DFT results

Compound & System & Functional & Remark & avg. cation Bader charge, cation plane no. 1 [e] & avg. cation Bader charge, cation plane no. 2 [e] & avg. cation Bader charge, cation plane no. 3 [e] & avg. cation Bader charge, cation plane no. 4 [e] & avg. cation Bader charge, cation plane no. 5 [e] & avg. cation Bader charge, cation plane no. 6 [e] \\
\hline
a shorted capacitor of polar (Pca21) Hf0.5Zr0.5O2 (001) between Ti-ended TiN(111) electrodes & 8 cation planes thick, ordered alloy, rock-salt TiN strained to fit the film, abrupt single-domain model, polarization counted from cubic fluorite, with 1/2 O removed and 1/2 F added for each outermost cation at its top interface, polarized toward the top interface, planes counted from the interface that the polarization points away from & r2SCAN+rVV10 & not checked against measurements & 2.20 & 2.67 & 2.67 & 2.67 & 2.67 & 2.67 \\